First-principles data

one HF molecule on suspended graphene containing a single-ring six-atom hole was studied in rev-vdW-DF2 on r2SCAN+rVV10 geometries (remark: r2SCAN+rVV10 missed its lab check on the few such cases measured; one such state, which may not be the lowest), where its energy relative to the free gas (dissociated and chemisorbed) equals -4.21 eV.
Within HSE06-D3(BJ) on r2SCAN+rVV10 geometries, one He atom on free-standing graphene with a trivacancy (remark: r2SCAN+rVV10 missed its lab check on the few such cases measured; partly strain, at r2SCAN+rVV10's lattice constant) is found to have an energy relative to the free gas (at the transition state for passing through) of 1.34 eV.
one Ne atom on free-standing graphene with a four-atom hole (one C and its three neighbours) was studied in rev-vdW-DF2 on r2SCAN+rVV10 geometries (remark: r2SCAN+rVV10 missed its lab check on the few such cases measured; partly strain, at r2SCAN+rVV10's lattice constant), where its energy relative to the free gas (at the transition state for passing through) equals 1.65 eV and its barrier to pass through the sheet from its physisorption well equals 1.69 eV.
Within RPBE-D3(0) on r2SCAN+rVV10 geometries, one O2 molecule on suspended single-layer hexagonal BN with a 10-atom vacancy of two fused hexagonal rings, each of the 8 rim atoms bearing one H (after relaxation the defect differs on its two sides, one called upper) (remark: r2SCAN+rVV10 missed its lab check on the few such cases measured; the molecule can also react with the sheet; partly strain, at r2SCAN+rVV10's lattice constant; only a gas that has settled in a well meets a barrier) is found to have an energy relative to the free gas (at the transition state for passing through) of -0.069 eV.
Within RPBE-D3(0) on r2SCAN+rVV10 geometries, one Ar atom on free-standing graphene with a divacancy whose 4 rim atoms each carry one H (remark: r2SCAN+rVV10 missed its lab check on the few such cases measured; partly strain, at r2SCAN+rVV10's lattice constant) is found to have an energy relative to the free gas (at the transition state for passing through) of 5.97 eV and a barrier to pass through the sheet from its physisorption well of 6.08 eV.